First-principles data

Compound	Space group	Case	Theory	Remark	Result	measured
NiAs-type MgS	P63/mmc	Mn substituting for Mg, 1 in 18	PBEsol	-	unit-cell edge length a 3.624 Å; c lattice constant 6.119 Å; mean distance between the dopant and its 6 nearest neighbours 2.577 Å; per-atom volume change ΔV/V_0 -0.267 %	-
hafnium(IV) oxide (HfO2)	-	(100) thin film, about 12 Å thick	LDA	-	calculated band gap 3.96 eV	-
MoSiC2	P63mc	(11-20) surface, 6.2 Å film	PBE	-	mean nearest-neighbour distance 1.875 Å; z_max − z_min of the slab's atomic positions 4.973 Å; shortest interatomic distance d_min 1.797 Å	-
PdTiSi2	#26	-	PBEsol	-	unit-cell edge length a 3.728 Å; lattice parameter b 4.757 Å; c lattice constant 6.529 Å; crystal density 6.036 g/cm3; mean nearest-neighbour distance 2.441 Å; shortest interatomic distance d_min 2.434 Å	-
Bi2CdO6	#31	-	PBEsol	-	compression modulus 94 GPa	-
HgCdSTe (11-20)	#160	6.6 Å film	LDA	-	IP 5.43 eV	-
Pd2Te2SeS	#156	I substitutional on Se (site 2 of 2), 1 in 6	optB88-vdW	doubtful: it includes the strain energy of another functional's geometry	ΔE_sub 0.06 eV	-
TlGaSSe	P3m1	neutral Se vacancy (next to 3 Tl), 32-atom cell	PBE+D3(BJ)	-	calculated electronic gap between occupied and empty levels 0.163 eV	-
MoNb2TaAs8	#8	-	PBEsol	-	unit-cell edge length a 13.58 Å; lattice parameter b 3.351 Å; c lattice constant 9.272 Å; conventional-cell β 97.14 degrees	-
Zn5S2Se2Te	#119	-	HSE06	-	calculated band gap 2.04 eV	-
Sb4S3SeTe2	-	neutral Te on the Sb site (site 1 of 4) in a sheet, 20-atom cell, from the pure elements	r²SCAN+D3(BJ)	doubtful: it includes the strain energy of another functional's geometry	ΔE_f 1.37 eV	-
yttrium sesquioxide (Y2O3)	#167	(0001) surface plane, 5.1 Å film	optB86b-vdW	doubtful: it includes the strain energy of another functional's geometry	surface energy σ 1.57 J/m²	Y2O3 (cubic, Ia-3): mean surface energy = 1.66 J/m² (surface enthalpy)